Calculated properties

crystal	case	theory	remark	result
near-interface O vacancy in GeO2/Ge(001)	2.7 Å into the amorphous GeO2 from interface 1, at a site bonded to 2 Ge	r2SCAN	one site in one model; one charge is only metastable; includes a wider rearrangement of the stack; its rebonding leaves an atom further out short of a bond; not converged with the cell's size; the same calculation in HSE06 missed its lab check	trap energy ET − EV for the 0/-2 transition, referenced to the Ge valence band 0.37 eV
interstitial H near the HfO2/Ge(001) interface	0.1 Å into the Ge from interface 2, the lower (001) face of Ge against HfO2, bonded to 1 O at charge +1, bonded to 1 O at charge -1	HISS	one site in one model; one charge is only metastable; includes a wider rearrangement of the stack; the H stays a proton, with its electrons on the stack's own atoms; its depth differs with its charge; the same calculation in HSE06 missed its lab check	trap energy ET − EV for the +1/0 transition, referenced to the Ge valence band 2.88 eV; trap energy ET − EV for the +1/-1 transition, referenced to the Ge valence band 1.75 eV